1. Na2CaV4O12 (P4/nbm): r²SCAN field gradient Vzz (Na) 0.90 ×10²¹ V/m², field gradient's asymmetry (Na) 0.38, quadrupole coupling size (Na) 2.28 MHz, highest NQR line (Na) 1.16 MHz, field gradient Vzz (Ca) 1.38 ×10²¹ V/m², field gradient's asymmetry (Ca) 0.00
2. Bi$_{2}$GaRb$_{3}$ (#72): r2SCAN+rVV10 nearest neighbours (Ga–Bi) 2.84 Å, nearest neighbours (Rb–Bi) 3.59 Å
3. ScCa$_{3}$Te$_{4}$ (#65): r2SCAN+rVV10 shear modulus 30.6 GPa, Young's modulus 75.2 GPa, Poisson ratio 0.23, density 4.70 g/cm³, hydrostatic bulk modulus 46.2 GPa, universal anisotropy index 0.90
4. RbInSiTe4 (P21/m): r2SCAN+rVV10 quadrupole coupling size (In) 150 MHz, highest NQR line (In) 24.9 MHz, field gradient Vzz (Si) 0.74 ×10²¹ V/m², field gradient's asymmetry (Si) 0.51